- Hg2MgSTe2 [Cm, no. 8]: HSE06 conduction-band effective mass 0.09 m_0
- C7H8S [P21, no. 4]: rMS-RPBEl conduction-band effective mass 1.82 m_0
- Ge2H6O2S [Cmcm, no. 63]: MGGAC conduction-band effective mass 0.80 m_0
- In2O3 [C2/m], at 4 GPa: r²SCAN conduction-band effective mass 0.17 m_0; vs experiment: In2O3 (Ia-3) at ambient pressure: electron mass 0.3 m_e (density-of-states)
- C2H6Hg2O6S2 [C2/c, no. 15], at 6 gigapascals: r²SCAN+D4 conduction-band effective mass 0.71 m_0
- K3O4Sb [P-43n, no. 218]: r²SCAN conduction-band effective mass 0.50 m_0
- GdKSSe [R3m, no. 160]: PBEsol+U+SOC conduction-band effective mass 0.50 m_0
- GeH12SiSr2 [R-3m, no. 166], biaxial ε_∥ = -1.2%, (0001) plane: PBEsol conduction-band effective mass 0.29 m_0
- CdTe [R-3m]: r²SCAN+D3(BJ) conduction-band effective mass 0.17 m_0; vs experiment: CdTe (F-43m): electron mass 0.11 m_e (density-of-states)
- Li2ThBi2 intermetallic [P-3m1, no. 164]: TM conduction-band effective mass 0.34 m_0
- magnesium mercury telluride MgHgTe2 [C2/c, no. 15]: PBEsol conduction-band effective mass 0.31 m_0
- CsPbCO3H [P-6m2, no. 187], at 4.5 gigapascals: r²SCAN conduction-band effective mass 0.16 m_0